First-principles data

formula & system & method & remark & alloy formation energy referenced to the corresponding InS and GaS sheets [meV/atom] \\
\hline
InGa5S6 & sheet & PW91 & doubtful: it includes the strain energy of another functional's geometry & 7.574 \\